Calculated properties

F6TiV [R-3, No. 148]
functional: r²SCAN+U
F_vib including zero-point energy at 50 K: 55 meV per atom
F_vib including zero-point energy at 100 K: 54 meV per atom
F_vib including zero-point energy at 200 K: 43 meV per atom
F_vib including zero-point energy at 298 K: 23 meV per atom
F_vib including zero-point energy at 600 K: -74 meV per atom
F_vib including zero-point energy at 1000 K: -260 meV per atom

Er2O4SSi [Cmce, No. 64]
functional: r2SCAN meta-GGA
F_vib including zero-point energy at 50 K: 71 meV per atom
F_vib including zero-point energy at 100 K: 69 meV per atom
F_vib including zero-point energy at 200 K: 58 meV per atom
F_vib including zero-point energy at 298 K: 41 meV per atom
F_vib including zero-point energy at 600 K: -49 meV per atom
F_vib including zero-point energy at 1000 K: -223 meV per atom

O8P2SbV [P2_1/m, No. 11]
functional: r²SCAN+U
F_vib including zero-point energy at 50 K: 89 meV per atom
F_vib including zero-point energy at 100 K: 87 meV per atom
F_vib including zero-point energy at 200 K: 79 meV per atom
F_vib including zero-point energy at 298 K: 65 meV per atom
F_vib including zero-point energy at 600 K: -10 meV per atom
F_vib including zero-point energy at 1000 K: -161 meV per atom

B2FeInO6 [R-3, No. 148]
functional: r²SCAN+U
F_vib including zero-point energy at 50 K: 99 meV per atom
F_vib including zero-point energy at 100 K: 98 meV per atom
F_vib including zero-point energy at 200 K: 92 meV per atom
F_vib including zero-point energy at 298 K: 81 meV per atom
F_vib including zero-point energy at 600 K: 15 meV per atom
F_vib including zero-point energy at 1000 K: -123 meV per atom

BiCrNbO6 [Cmm2]
functional: r²SCAN+U
F_vib including zero-point energy at 50 K: 65 meV per atom
F_vib including zero-point energy at 100 K: 64 meV per atom
F_vib including zero-point energy at 200 K: 55 meV per atom
F_vib including zero-point energy at 298 K: 38 meV per atom
F_vib including zero-point energy at 600 K: -49 meV per atom
F_vib including zero-point energy at 1000 K: -219 meV per atom

CoGaRhO4 [P4122]
functional: r²SCAN+U
F_vib including zero-point energy at 50 K: 71 meV per atom
F_vib including zero-point energy at 100 K: 70 meV per atom
F_vib including zero-point energy at 200 K: 63 meV per atom
F_vib including zero-point energy at 298 K: 49 meV per atom
F_vib including zero-point energy at 600 K: -28 meV per atom
F_vib including zero-point energy at 1000 K: -186 meV per atom

CuO6Y3 [P-1, No. 2]
functional: r2SCAN meta-GGA
F_vib including zero-point energy at 50 K: 62 meV per atom
F_vib including zero-point energy at 100 K: 61 meV per atom
F_vib including zero-point energy at 200 K: 52 meV per atom
F_vib including zero-point energy at 298 K: 35 meV per atom
F_vib including zero-point energy at 600 K: -52 meV per atom
F_vib including zero-point energy at 1000 K: -225 meV per atom

I2MgO6 [P2_1, No. 4]
functional: r2SCAN meta-GGA
F_vib including zero-point energy at 50 K: 66 meV per atom
F_vib including zero-point energy at 100 K: 64 meV per atom
F_vib including zero-point energy at 200 K: 53 meV per atom
F_vib including zero-point energy at 298 K: 34 meV per atom
F_vib including zero-point energy at 600 K: -61 meV per atom
F_vib including zero-point energy at 1000 K: -241 meV per atom

Ba3MoO6 [R-3, No. 148]
functional: r2SCAN meta-GGA
F_vib including zero-point energy at 50 K: 51 meV per atom
F_vib including zero-point energy at 100 K: 48 meV per atom
F_vib including zero-point energy at 200 K: 33 meV per atom
F_vib including zero-point energy at 298 K: 10 meV per atom
F_vib including zero-point energy at 600 K: -100 meV per atom
F_vib including zero-point energy at 1000 K: -303 meV per atom

antifluorite Li2Te
functional: r2SCAN meta-GGA
F_vib including zero-point energy at 50 K: 39 meV per atom
F_vib including zero-point energy at 100 K: 36 meV per atom
F_vib including zero-point energy at 200 K: 19 meV per atom
F_vib including zero-point energy at 298 K: -7 meV per atom
F_vib including zero-point energy at 600 K: -128 meV per atom
F_vib including zero-point energy at 1000 K: -348 meV per atom

Ge3O8Sr2 [C2/m, No. 12]
functional: r2SCAN meta-GGA
F_vib including zero-point energy at 50 K: 69 meV per atom
F_vib including zero-point energy at 100 K: 68 meV per atom
F_vib including zero-point energy at 200 K: 59 meV per atom
F_vib including zero-point energy at 298 K: 44 meV per atom
F_vib including zero-point energy at 600 K: -40 meV per atom
F_vib including zero-point energy at 1000 K: -205 meV per atom

F5O2Pb2V [P-1, No. 2]
functional: r2SCAN meta-GGA
F_vib including zero-point energy at 50 K: 48 meV per atom
F_vib including zero-point energy at 100 K: 45 meV per atom
F_vib including zero-point energy at 200 K: 28 meV per atom
F_vib including zero-point energy at 298 K: 2 meV per atom
F_vib including zero-point energy at 600 K: -116 meV per atom
F_vib including zero-point energy at 1000 K: -330 meV per atom

CrF2O2 [P2_1/c, No. 14]
functional: r²SCAN+rVV10
F_vib including zero-point energy at 50 K: 74 meV per atom
F_vib including zero-point energy at 100 K: 71 meV per atom
F_vib including zero-point energy at 200 K: 60 meV per atom
F_vib including zero-point energy at 298 K: 41 meV per atom
F_vib including zero-point energy at 600 K: -50 meV per atom
F_vib including zero-point energy at 1000 K: -226 meV per atom

CuO7P2Sr [P2_1/c, No. 14]
functional: r2SCAN meta-GGA
F_vib including zero-point energy at 50 K: 88 meV per atom
F_vib including zero-point energy at 100 K: 87 meV per atom
F_vib including zero-point energy at 200 K: 78 meV per atom
F_vib including zero-point energy at 298 K: 63 meV per atom
F_vib including zero-point energy at 600 K: -14 meV per atom
F_vib including zero-point energy at 1000 K: -169 meV per atom

Sr3AgF7 [Cmcm]
functional: r2SCAN meta-GGA
F_vib including zero-point energy at 50 K: 36 meV per atom
F_vib including zero-point energy at 100 K: 32 meV per atom
F_vib including zero-point energy at 200 K: 15 meV per atom
F_vib including zero-point energy at 298 K: -12 meV per atom
F_vib including zero-point energy at 600 K: -138 meV per atom
F_vib including zero-point energy at 1000 K: -365 meV per atom

Ba2C2F3O6Y [Pbcn, No. 60]
functional: r2SCAN meta-GGA
F_vib including zero-point energy at 50 K: 82 meV per atom
F_vib including zero-point energy at 100 K: 80 meV per atom
F_vib including zero-point energy at 200 K: 68 meV per atom
F_vib including zero-point energy at 298 K: 49 meV per atom
F_vib including zero-point energy at 600 K: -43 meV per atom
F_vib including zero-point energy at 1000 K: -217 meV per atom